Calculated properties

crystal & space group & method & result & observed \\
\hline
Li₃Zn₂SbO₆ & #12 & r²SCAN & formation energy -1.88 eV per atom & - \\
BaCd₂Sb₂ & #164 & r2SCAN+rVV10 & mean mass of the heavier carrier 0.29 mₑ & - \\
ε-molybdenum trioxide & - & r2SCAN+D4 & density 4.76 g/cm³; energy above competing phases 26 meV/atom & MoO3 (molybdite, Pnma): density 4.71 g/cm³ (299 K, X-ray density) \\
Pb₂Si₃O₈ & #217 & r²SCAN & density 5.61 g/cm³; energy above competing phases 186 meV/atom; cohesive energy 5.59 eV/atom & - \\
germanium tetrachloride & #215 & rev-vdW-DF2 & density 2.40 g/cm³; energy above competing phases 17 meV/atom & - \\
Rh₂ZnAl & #225 & r²SCAN & volume 13.2 Å³ per atom & - \\
K₂PdS₂ & #71 & r2SCAN+rVV10 & formation energy -1.08 eV per atom & - \\
cesium metatitanate & #64 & HSE06 & calculated band gap 5.64 eV & - \\